glassy Mo–Ni–Co–Si (64 at.% Mo, 20 at.% Ni, 7 at.% Co and 9 at.% Si) / DFT-r2SCAN (remark: a learned potential made the glass) / density (d): 9.364 g/cm³ / average coordination number: 12.56 / average bond length: 2.739 Å / energy of formation: 0.103 eV/atom
amorphous Si76Al24 oxynitride with 57% N / r2SCAN+rVV10 (remark: a learned potential made the glass) / mass per unit volume: 2.90 g/cm³
silicon tantalum yttrium oxide glass (Ta/(Si+Ta+Y) = 0.14, Y/(Si+Ta+Y) = 0.05) / a learned potential / mass per unit volume: 2.994 g/cm³ / number density (ρN): 64.389 atoms/nm³ / mean cationic coordination number: 4.244
Sn-In-O glass (cation ratio Sn:In = 60:40) / r2SCAN+rVV10 (remark: a learned potential made the glass) / mass per unit volume: 6.66 g/cm³